beta-Nb₂N (+1.2% biaxial strain parallel to (0001)) was studied in r2SCAN+D3(BJ)-ATM, where its N(E) within ~0.2 eV of EF equals 0.371 states/eV per atom. CaY (Pm-3m) was studied in PBEsol, where its N(E) within ~0.2 eV of EF equals 1.692 states/eV per atom and its average band velocity magnitude at EF equals 2.323 10⁵ m/s. B1 TaC was studied in PBEsol, where its N(E) within ~0.2 eV of EF equals 0.308 states/eV per atom and its average band velocity magnitude at EF equals 9.814 10⁵ m/s. Within PBE, NbSiC₂ (P6₃mc) (under uniaxial strain of -1.6% in the [112̄0] direction) is found to have a N(E) within ~0.2 eV of EF of 0.437 states/eV per atom, a strain energy Es of 3.141 meV/atom and a tension-positive uniaxial stress of -5.022 GPa. Within optB88-vdW, HfZrN2 (P4/mmm) is found to have a N(E) within ~0.2 eV of EF of 0.312 states/eV per atom and an average band velocity magnitude at EF of 9.999 10⁵ m/s. An atomically thin sheet of TaS₂ was studied in PBE, where its N(E) within ~0.2 eV of EF equals 0.771 states/eV per atom and its average in-plane Young's modulus of the sheet equals 103.4 N/m. Within revTPSS, TaW₇ (P2/m) (under uniaxial strain of -2.25% in the [001] direction) is found to have a N(E) within ~0.2 eV of EF of 0.394 states/eV per atom. Ca₂InSb (Amm2) was studied in PBE, where its N(E) within ~0.2 eV of EF equals 0.674 states/eV per atom and its average band velocity magnitude at EF equals 3.621 10⁵ m/s. Ru₂Se₃Te (P3m1) was studied in PBE, where its N(E) within ~0.2 eV of EF equals 0.779 states/eV per atom. purple plague (AuAl₂) (Fm3̄m) (under uniaxial strain of -1% in the [111] direction) was studied in LDA (VWN), where its N(E) within ~0.2 eV of EF equals 0.307 states/eV per atom and its average band velocity magnitude at EF equals 10.77 10⁵ m/s. Within r2SCAN, SiSn (P6̄m2) is found to have a N(E) within ~0.2 eV of EF of 0.262 states/eV per atom. Within PBE, CuSiSb₂ (P4/mmm) (at 4 GPa) is found to have a N(E) within ~0.2 eV of EF of 0.481 states/eV per atom. Within r2SCAN, MnFeCo₃Ni₃ (R3̄m) (+1.6% biaxial strain parallel to (0001)) is found to have a N(E) within ~0.2 eV of EF of 0.678 states/eV per atom, a spin polarization around the Fermi energy of -60.16 % and a highest spin magnetic moment among all atomic sites of 3.412 μB. stumpflite (PtSb) was studied in r2SCAN, where its N(E) within ~0.2 eV of EF equals 0.444 states/eV per atom and its average band velocity magnitude at EF equals 7.603 10⁵ m/s. Ti₄Fe₂O (C2/m) was studied in r2SCAN (remark: doubtful), where its N(E) within ~0.2 eV of EF equals 0.818 states/eV per atom. PtPdSi (F4̄3m) (under uniaxial strain of -1.5% in the [001] direction) was studied in rev-vdW-DF2, where its N(E) within ~0.2 eV of EF equals 0.434 states/eV per atom, its average band velocity magnitude at EF equals 6.737 10⁵ m/s, its strain energy Es equals -0.655 meV/atom and its tension-positive uniaxial stress equals -0.314 GPa. Within RPBE, NiPb₃P₄ (I4̄2m) (+2% biaxial strain parallel to (100)) is found to have a N(E) within ~0.2 eV of EF of 0.304 states/eV per atom. ZnCdO₂ (P4/mmm) (+1.2% biaxial strain parallel to (100)) was studied in SCAN, where its N(E) within ~0.2 eV of EF equals 0.083 states/eV per atom, its strain energy Es equals 2.333 meV/atom and its mean in-plane normal stress in the tension-positive convention equals 3.054 GPa. GaAlNAs (P3m1) (+4.5% shear strain between [0001] and [1-100]) was studied in LDA, where its N(E) within ~0.2 eV of EF equals 0.151 states/eV per atom, its average band velocity magnitude at EF equals 4.131 10⁵ m/s, its strain energy Es equals 4.182 meV/atom and its shear stress equals 1.817 GPa. BaNiS₂ (P4/nmm) (under uniaxial strain of +2% in the [110] direction) was studied in vdW-DF2 (remark: doubtful), where its N(E) within ~0.2 eV of EF equals 0.645 states/eV per atom. Within PBE, HfSnS4 (P-4m2) (remark: doubtful) is found to have a N(E) within ~0.2 eV of EF of 0.096 states/eV per atom. Within r2SCAN, Ta₂Ru₂PtCo₃ (C2/m) is found to have a N(E) within ~0.2 eV of EF of 0.796 states/eV per atom. AuIn2 (Fm-3m) (-1% biaxial strain in the (001) plane) was studied in PBEsol+D3(BJ), where its N(E) within ~0.2 eV of EF equals 0.326 states/eV per atom, its average band velocity magnitude at EF equals 11.69 10⁵ m/s, its strain energy Es equals 1.644 meV/atom and its mean in-plane normal stress in the tension-positive convention equals -1.148 GPa. Ni₃Fe (I4/mmm) (under biaxial strain of +2.4% in the (001) plane, other dimensions fixed) was studied in PBEsol, where its N(E) within ~0.2 eV of EF equals 1.027 states/eV per atom, its average band velocity magnitude at EF equals 2.365 10⁵ m/s, its spin polarization around the Fermi energy equals -68.05 %, its highest spin magnetic moment among all atomic sites equals 2.810 μB, its strain energy Es equals 16.65 meV/atom and its mean in-plane normal stress in the tension-positive convention equals 10.13 GPa. In the lab, unstrained Fe0.25Ni0.75 (Pm-3m) shows an ordered moment of 3.1 μB (single crystal, for Fe, 300 K, atomically ordered, neutron scattering). TiAs (Fm3̄m) (-3% biaxial strain parallel to (001)) was studied in LDA, where its N(E) within ~0.2 eV of EF equals 0.745 states/eV per atom and its average band velocity magnitude at EF equals 4.476 10⁵ m/s. FeNiB₂ (Pmc2₁) (under uniaxial strain of -1.6% in the [010] direction) was studied in LDA (remark: doubtful), where its N(E) within ~0.2 eV of EF equals 0.234 states/eV per atom. body-centered cubic La (at 1 GPa) was studied in r2SCAN, where its N(E) within ~0.2 eV of EF equals 2.710 states/eV per atom and its average band velocity magnitude at EF equals 3.020 10⁵ m/s. Within r2SCAN, ZrMoN₂ (R3̄m) is found to have a N(E) within ~0.2 eV of EF of 0.522 states/eV per atom and an average band velocity magnitude at EF of 4.806 10⁵ m/s. Within PBE, LaPtIn (P-62m) is found to have a N(E) within ~0.2 eV of EF of 0.722 states/eV per atom. VNCl (Cmmm) (at 6 GPa) was studied in PBE, where its N(E) within ~0.2 eV of EF equals 0.363 states/eV per atom, its spin polarization around the Fermi energy equals 56.55 % and its highest spin magnetic moment among all atomic sites equals 0.689 μB. Within vdW-DF-cx, PtGe2 (I4/mmm) is found to have a N(E) within ~0.2 eV of EF of 0.562 states/eV per atom and an average band velocity magnitude at EF of 6.118 10⁵ m/s. ErS (F4̄3m) (-2.25% biaxial strain parallel to (001)) was studied in PBE, where its N(E) within ~0.2 eV of EF equals 2.751 states/eV per atom, its average band velocity magnitude at EF equals 0.680 10⁵ m/s, its spin polarization around the Fermi energy equals -77.33 %, its highest spin magnetic moment among all atomic sites equals 2.301 μB, its strain energy Es equals -10.08 meV/atom and its mean in-plane normal stress in the tension-positive convention equals -0.928 GPa.